Simulation summary

We ran r²SCAN on Ca$_{10}$P$_{6}$O$_{24}$S [P-3, #147] and found that its c$_{V}$(298 K) is 0.711 J/g·K. When tungsten diselenide [P6$_{3}$mc, #186] (at 300 K) is calculated with r2SCAN+rVV10, the size of cubic forces relative to harmonic forces in per cent for classical thermal motion is 12, the 4ph percentage of the scattering rate of heat-carrying modes is 2 and the Wigner coherence term as a percentage of total κ$_{L}$ is 0.00. When Pd$_{5}$ScAs [P4/mmm, #123] is calculated with r²SCAN, the maximum phonon energy is 32 meV. We ran r2SCAN + spin-orbit coupling on holes in tungsten difluoride dioxide [Cmcm, #63] and found that its thermoelectric power (TEP) at 300 K with doping of 1e+18 per cubic centimetre is 661 uV/K, its thermoelectric power (TEP) at 300 K with doping of 1e+19 per cubic centimetre is 463 uV/K, its thermoelectric power (TEP) at 300 K with doping of 1e+20 per cubic centimetre is 265 uV/K and its thermoelectric power (TEP) at 300 K with doping of 1e+21 per cubic centimetre is 78 uV/K.